Computed values

We ran optB88-vdW//rev-vdW-DF2 on Br adlayer on the Mo(111) surface (1.2 nm² cell) and found that its mean formation energy per adsorbate (10.0 per nm², against Br2(g)) is -2.17 eV.
We ran HSE06 on an In–vacancy defect pair (In$_{\mathrm{Hf}}$–Vac$_{\mathrm{O}}$) in monoclinic HfO$_2$ (space group No. 14) (on the O site with 3 Hf neighbours at a mean 2.08 Å, net spin 1 μB at charge 0 and 0 μB at charge -1) (remark: one charge is never the lowest (negative U); one vibration describes it poorly; the host also self-traps holes; such values missed their lab check) and found that its emission width at 0 K (hole capture at charge -1) is 0.46 eV.